Computed values

At the HISS level, the (1 0 0) face of orthorhombic Rb2PtAs2 (Cmcm) (film thickness 13.2 Å) shows an ionization energy of 2.86 eV.
At the HSE12 level, the (1 1 0) face of monoclinic Rb5Cl4I (C2/m) (film thickness 13.4 Å) shows an ionization energy of 6.30 eV.
At the TASK level, the (0 1 0) face of monoclinic Mg2Cd2STe3 (Cm) (film thickness 8.9 Å) shows an ionization energy of 6.00 eV.
At the SG4 level, the (11-20) face of trigonal Pb2SnSTe2 (P-3m1) (film thickness 8.8 Å) shows an ionization energy of 4.31 eV.